Computed values

We ran DFT-PBEsol on a EuH2(001) slab (Pnma, No. 62) (film thickness 10.4 Å) and found that its electron affinity χ is 2.08 eV.

When Li(Sn) in full-Heusler MnCo2Sn (on 1 of 8 sublattice sites) is calculated with DFT-PBEsol, the mean density of states in a window of roughly ±0.4 eV centred on E_F is 0.587 states/eV per atom, the degree of spin polarisation around E_F is 44.56 %, the total spin moment per cell is 37.46 Bohr magnetons and the highest spin magnetic moment among all atomic sites is 3.133 Bohr magnetons.